DFT results

## TaAl3 (tantalum trialuminide) (I4/mmm), D022 structure, in shear on (010) along [100], other stresses relaxed
r²SCAN results
shortest Ta–Al bond length at peak stress among bonds present in the unstrained crystal: 2.52 Å
d_max(Ta–Al) at peak stress over pairs that are neighbors at zero strain: 3.16 Å
shortest Al–Al bond length at peak stress among bonds present in the unstrained crystal: 2.52 Å
max. Al-Al interatomic distance at max. stress (zero-strain neighbor list): 3.16 Å